SnSiO4 (space group P2_1/c, No. 14), +1% uniaxial strain along [100] by LDA → volume per atom 9.7 Å³ per atom
GaAlN2 (space group P3m1), P3m1 order with 17% unlike pairs by PBE → volumetric mass density 4.625 g/cm3, mean nearest-neighbour distance 1.926 angstrom, a 3.173 angstrom, c-axis length 15.41 angstrom
PtNiAl3 (space group P3m1, No. 156), at 12 GPa by TPSS → density of electronic states g(E) within roughly 0.2 eV on either side of the Fermi level 0.203 states/eV per atom
cubic Cs3AlF6 by r2SCAN → ε(0) 9.4
zinc blende GaN (space group F-43m, No. 216) by GW (G0W0@PBE) → computed min. direct gap 2.881 eV; vs experimental value: band gap = 3.3 eV (zincblende, 0 K, direct)
LaAgO2 (space group R-3m), at 2.5 GPa by PBEsol → minimum optical phonon frequency ω_min at the Γ point (imaginary modes negative) 86.33 cm^-1, mean clamped-ion dielectric constant 4.990, direction-averaged n(0) 2.234, Δn (ne − no) -0.088
MgTe (space group P6_3mc, No. 186), +2% uniaxial strain along [11-20] by PBEsol (remark: without LO-TO splitting) → highest phonon wavenumber at q = 0 (without LO–TO splitting) 274 cm^-1
PbZnSeTe (space group P3m1, No. 156) by mBJ → direction-averaged hole mass mh (harmonic mean) 0.450 m0
Ge3C (space group P-6m2, No. 187) by MACE-MPA-0 (machine-learned potential) → minimum optical phonon frequency ω_min at the Γ point (imaginary modes negative) 49.30 cm^-1
BaSc2ZrO6 (space group R32, No. 155) by r2SCAN (remark: doubtful) → direction-averaged hole mass mh (harmonic mean) 1.032 m0
Ti3SiO8 (space group C2/m, No. 12), -2% biaxial strain in the (001) plane by PBEsol → volume per atom 9.5 Å³ per atom
Au3TaS2Te2 (space group Cmm2), -2.4% biaxial strain in the (010) plane, other dimensions held by SCAN → direction-averaged hole mass mh (harmonic mean) 0.257 m0, strain energy 10.35 meV atom⁻¹, average in-plane stress (tensile positive) -2.612 GPa
cubic perovskite SnTiO3 by PBEsol (remark: doubtful) → me* 0.63 m0
Y2GaAlN4 (space group P3m1, No. 156) by SevenNet-l3i5 (machine-learned potential) → G_VRH 36.30 GPa, aggregate Young's modulus Y (VRH) 99.68 GPa, elastic tensor component C11 186.2 GPa, elastic tensor component C12 85.50 GPa, elastic tensor component C13 106.3 GPa, elastic tensor component C33 216.5 GPa
LaYSb2 (space group P4/mmm, No. 123) by revTPSS → E_form -1.24 eV/atom
CrMnSb2 (space group Pnnm, No. 58) by PBEsol → magnetic moment per atom 1.34 Bohr magnetons per atom
AlLuO3 (space group P3m1, No. 156) by PBEsol → volume per atom 11.4 Å³ per atom
HfTiO4 (space group P-4m2, No. 115), at 20 GPa by PBE → volume per atom 9.7 Å³ per atom
La6AlSb (space group P4/mmm, No. 123) by PBE → E_form -0.40 eV/atom
Rh2O3(II)-type In2O3 by HSE06@PBE → computed min. direct gap 2.447 eV; vs experimental value: In2O3 (bixbyite, Ia-3): band gap = 2.93 eV
TlSbSeTe (space group Pmm2, No. 25), on the lattice of TlSbSTe by rVV10 → computed Eg 0.00 eV
CuCl (space group P4/nmm, No. 129) by PBE+D3(BJ) → volumetric mass density 4.519 g/cm3, mean nearest-neighbour distance 2.381 angstrom, a 3.743 angstrom, c-axis length 5.193 angstrom, ⟨dNN⟩ (Cl site, 4-fold coordination) 2.381 angstrom; vs experimental value: CuCl (nantokite, F-43m): density = 4.14 g/cm³ (measured specific gravity)
Ru4SnSi3 (space group R3) by MACE-MPA-0 (machine-learned potential) (remark: without LO-TO splitting) → highest phonon wavenumber at q = 0 (without LO–TO splitting) 391 cm^-1
ScInO3 (space group R3c, No. 161) by r2SCAN → E_form -2.84 eV/atom